Simulation summary

LAK on r²SCAN geometries run on anatase TiO2 (I41/amd) with Ta on 3.12% of the Ti sites (9.1×10²⁰ cm⁻³), periodic array of neutral dopants, at the undoped r2SCAN lattice, no spin-orbit coupling (remark: not checked against measurements) finished: Fermi level above the conduction band edge (undoped host with as many electrons in jellium) = 0.308 eV
PBEsol + Kubo-Greenwood run on Ta (space group Im-3m), randomly distributed substitutional Pd on Ta sites, 12.0 defects per 100 lattice sites, static lattice, directionally averaged finished: residual resistivity = 48.7 μΩ cm, residual resistivity per defect concentration = 4.1 μΩ cm per % of sites
r²SCAN on HSE06 geometries run on BN (space group F-43m), Si incorporated on the B sublattice neighboring a vacant B site (SiB–VB), charge 0, spin 1, about Cs symmetry, nucleus: N with 3 B at 1.50 to 1.52 Å, 2.8 Å from the atom with the most spin, mean of 2 alike (remark: in a test radical the isotropic part was over 25% off the all-electron value) finished: isotropic ¹⁴N hyperfine coupling a = 25.8 MHz, axial ¹⁴N hyperfine coupling b (A∥ = a + 2b) = 11.8 MHz
DD-PBE0 on HSE06 geometries run on 4H-SiC, F incorporated on the C sublattice neighboring Sc incorporated on the Si sublattice (FC–ScSi), 4H polytype, charge -1, spin 1/2, on the hexagonal site of Si and the quasi-cubic site of C, about Cs symmetry, nucleus: Si with 4 C at 1.84 to 1.89 Å, 5.16 Å from the atom with the most spin, mean of 2 alike finished: net spin on the atom (in its Voronoi cell) = 0.007 electrons
r²SCAN on HSE06 geometries run on rutile GeO2, Fe incorporated on the Ge sublattice (FeGe), charge +1, spin 3/2, about D2h symmetry, nucleus: O with 3 Ge at 1.87 to 1.90 Å, 3.44 Å from the atom with the most spin, mean of 4 alike (remark: in a test radical the isotropic part was over 25% off the all-electron value) finished: isotropic ¹⁷O hyperfine coupling a = -2.11 MHz, axial ¹⁷O hyperfine coupling b (A∥ = a + 2b) = -0.70 MHz
HSE06 run on Si2CN4 (space group Aea2), Ti incorporated on the C sublattice (TiC), chemical potentials referenced to the elemental phases (remark: a hybrid suits this metal reservoir poorly; not checked against measurements) finished: formation energy with Fermi level in mid gap = -0.04 eV, most stable charge with Fermi level in mid gap = 0.00 e, formation energy with Fermi level at valence band top (charge +2) = -1.65 eV, formation energy with Fermi level at valence band top (charge +1) = -1.54 eV, formation energy with Fermi level at valence band top (charge 0) = -0.04 eV, formation energy with Fermi level at valence band top (charge -2) = 8.56 eV
r²SCAN+rVV10 run on β-Si3N4(0001) with 6.0 NH2/nm² and 6.0 NH/nm², loss peak (mostly the antisymmetric N-H stretch of hydrogen-bonded NH2 bonded to Hf and Si) in the infrared difference spectrum (after less before, reacting groups only, field normal to the surface, 20 cm-1 line width) of the step N-H* + N-HfCl3* → (N)2HfCl2* + HCl (earlier: HfCl4 binds at N-H and loses Cl as HCl), A_cell = 1.5 nm² (remark: such values missed their lab check in r2SCAN+rVV10; the product may have lower forms) finished: harmonic wavenumber = 3468 cm-1
HSE06 run on Ta on Hf's site near the interface of monoclinic HfO2(001) on amorphous SiO2, 1.0 Å into monoclinic HfO2 from interface 2, site bonded to 7 O (remark: one site in one model; this method missed its lab check) finished: effective correlation energy U (charge 0) = 0.82 eV
r2SCAN run on Ni-segregated Mo(110)/Ti(0001) coincidence interface, areal solute density 1/1.05 nm⁻², commensurate 15:14 surface cells, θ = 0.4°, ε(Ti) = 1.4%, -0.6% (remark: not checked against measurements; an idealized interface, with no sites tried inside the Ti; the partner has distorted; may depend strongly on the coverage; the host has moments that may be an artifact) finished: free-surface segregation energy from a substitutional site in bulk Mo (negative if bound) (solute on the Ti fracture surface) = -0.72 eV
HSE06 on r²SCAN geometries run on amorphous mixed oxide of indium, gallium and zinc in the atomic proportions 2:1:3, O atom (bonded to 1 In, 1 Ga and 2 Zn; 2.88 Å from the defect) at an O vacancy (charge +2; the missing O was bonded to 2 In and 2 Zn; nearest metals In at 2.3 Å, In at 2.6 Å, Zn at 2.7 Å, Zn at 3.0 Å and Zn at 3.1 Å) (remark: such values missed their lab check; a learned potential made the glass) finished: quadrupole coupling C_Q of ¹⁷O = -2.69 MHz
r2SCAN run on amorphous mixed oxide of indium, gallium and zinc in the atomic proportions 3:2:1, O atom (bonded to 2 In, 1 Ga and 1 Zn; 2.86 Å from the defect) at an O vacancy (charge +2; the missing O was bonded to 2 In, 1 Ga and 1 Zn; nearest metals In at 2.4 Å, In at 2.5 Å, Ga at 2.6 Å, Zn at 2.9 Å and Zn at 3.0 Å) (remark: not checked against measurements; a learned potential made the glass; without the cell's charged background, about 0.2 eV higher per unit of positive charge; with the core hole its sign may differ) finished: initial-state O 1s binding-energy shift (relative to its element's mean in the defect-free film) = 0.22 eV, initial-state O 1s binding-energy shift (relative to the same atom without the defect) = 0.20 eV
ωB97M-V/SMD//B3LYP-D4 run on Si(SiH3)2(OH)-H + H2O2 + F⁻ reaction in water oxidizing the Si-H bond (silicon cluster model), 3 more explicit waters, c(etchant) = 1 mol/L, etchant preassembled, oxidation in multiple steps (remark: this method missed its lab check) finished: gas-phase electronic part of the Gibbs energy barrier at 25 °C = -34.0 kJ/mol, continuum solvation part of the Gibbs energy barrier at 25 °C = 85.2 kJ/mol, zero-point part of the Gibbs energy barrier at 25 °C = -7.1 kJ/mol, thermal enthalpy part of the Gibbs energy barrier at 25 °C = 0.8 kJ/mol, entropic (-TΔS) part of the Gibbs energy barrier at 25 °C = 49.7 kJ/mol
r²SCAN on HSE06 geometries run on monoclinic HfO2 (space group P21/c), Lu incorporated on the Hf sublattice neighboring Cu in an interstitial position (Lu(Hf)–Cu(i)), charge +1, spin 1/2, about C1 symmetry, nucleus: O with 1 Cu at 1.90 Å, 2 Hf at 2.13 to 2.15 Å and 1 Lu at 2.28 Å, 1.9 Å from the atom with the most spin (remark: in a test radical the isotropic part was over 25% off the all-electron value) finished: isotropic ¹⁷O hyperfine coupling a = -34.6 MHz, axial ¹⁷O hyperfine coupling b (A∥ = a + 2b) = -18.5 MHz
rev-vdW-DF2 run on (0001)-oriented α-Al2O3 with a hydroxylated surface (15.3 bridging OH sites/nm²), band of the Al-O stretch of OH bonded to two Al (mixed with the symmetric Mo-F stretch of F bonded to Mo; 3 modes per cell) at the reacting site after the step O-H* + MoF6 → O-MoF5* + HF, A_cell = 1.4 nm² (remark: not checked against measurements; the product may have lower forms; less sure, as it couples to atoms that were held) finished: infrared intensity (per cell, field normal to the surface) = 21 km/mol
r²SCAN+rVV10 run on an adatom of Ti on free-standing monolayer MoS2 (2H) under 2% biaxial tension finished: most stable charge with Fermi level in mid gap = 0.00 e
r²SCAN + one-dimensional multiphonon theory with HSE06 coupling run on Si-I, substitutional Bi impurity neighboring a native Si interstitial (Bi(Si)–Si(i)), spin magnetic moments of 0 and 1 μB in charge states +1 and 0, respectively, metastable in charge state +1 (remark: it has rearranged away from the named sites; other routes probably dominate; such values missed their lab check badly, and real capture can be far faster) finished: direct multiphonon capture cross-section at 300 K (hole capture at charge 0) = 2.2e-17 cm²
r2SCAN run on Ag substituting for Cu at the coincidence interface of Al-terminated θ-CuAl2(001) with TiN(001), one solute atom per 0.72 nm², matched at 1:4 surface cells, rotated by 0°, TiN strained by 0.3% and 0.3% (remark: not checked against measurements; an idealized interface, with no sites tried inside the TiN) finished: free-surface segregation energy from a substitutional site in bulk CuAl2 (negative if bound) (solute on the CuAl2 fracture surface) = -0.44 eV
r²SCAN+rVV10 run on vacancy of O at the head-to-tail 90° domain wall on (011) in polar orthorhombic (Pca21) Hf0.5Zr0.5O2, a twin that exchanges b and c, by the operation (a,c,b), cations ordered in planes that alternate along a, charge 0, defect at (0.25, 0.75, 0.75) of the non-polar parent's cell, 3-fold O site, one defect per 75 Å² of wall (remark: not checked against measurements) finished: size of its energy difference between the two domains = 0.001 eV
LAK on r²SCAN geometries run on a-InGaO (In:Ga = 2:1), O atom (bonded to 3 In; to 4 In without the defect; 2.52 Å from the defect) at interstitial H (charge -1; as H on metal; nearest metals In at 1.8 Å, In at 1.9 Å, In at 2.9 Å, In at 3.0 Å and Ga at 3.7 Å) (remark: such values missed their lab check; a learned potential made the glass; usually not the lowest form at this charge) finished: quadrupole coupling C_Q of ¹⁷O = 2.77 MHz
rev-vdW-DF2 with spin-orbit coupling run on 5L MoSe2 with layer sequence AbA–BcB–CaC–BcB–AbA (bottom to top), stacking listed bottom to top, anions in uppercase (remark: not checked against measurements) finished: conduction band minimum relative to the vacuum above (at 0.56 of the way from Γ to K) = -4.250 eV, share of the conduction band minimum on layer 1 from the bottom = 14 %, share of the conduction band minimum on layer 2 from the bottom = 24 %, share of the conduction band minimum on layer 3 from the bottom = 23 %, share of the conduction band minimum on layer 4 from the bottom = 24 %, share of the conduction band minimum on layer 5 from the bottom = 14 %
r²SCAN ΔSCF on HSE06 geometries run on orthorhombic Hf0.5Zr0.5O2(100) slab supported on non-crystalline SiO2, Si atom (bonded to 4 O at 1.58 to 1.69 Å; 2.6 Å from the defect's centre; 0.9 Å into the amorphous SiO2 from the interface) at an O vacancy (charge +2; 0.4 Å into the orthorhombic Hf0.5Zr0.5O2 from the interface) in a stack (remark: atoms' shifts narrowly missed their lab check; one small model of the interface; the alloy is an ordered stand-in; the frozen core made Si's shifts 12% too large in test molecules) finished: core-level Si 2p binding-energy shift (relative to the same atom without the defect) = 0.79 eV
rev-vdW-DF2 run on the reaction SiH3SiH2* → SiH3* + SiH2* on Ni-terminated δ-Ni2Si(100) (axes b < a < c) precovered with 13.4 Si per nm², 1.05 nm² cell (remark: not checked against measurements; the surface itself rearranges) finished: reaction energy (each species adsorbed separately) = -0.39 eV
HSE06 on r²SCAN geometries run on amorphous In-Zn oxide (In:Zn = 1:2), O atom (bonded to 1 In and 3 Zn; 3.18 Å from the defect) at an O vacancy (charge +2; the missing O was bonded to 2 In and 2 Zn; nearest metals Zn at 2.2 Å, Zn at 2.7 Å, In at 2.8 Å, In at 3.0 Å and Zn at 3.1 Å) (remark: such values missed their lab check; a learned potential made the glass) finished: quadrupole coupling C_Q of ¹⁷O = -2.94 MHz
RPBE//rev-vdW-DF2 run on reaction 2 NiCp(NO)(g) + 15/2 Al(CH3)2Cl(g) → Ni2Al3(s) + 2 AlCp(g) + 5/2 AlCl3(g) + 2 CO(g) + 3 H2(g) + N2(g) + 13 CH3(g) (remark: this method missed its lab check, putting depositions too far uphill) finished: electronic reaction energy = 21.05 eV, reaction free energy with each gas at 1 bar (200 °C) = 10.95 eV, reaction free energy with each gas at 1 bar (300 °C) = 9.23 eV, reaction free energy with each gas at 1 bar (400 °C) = 7.51 eV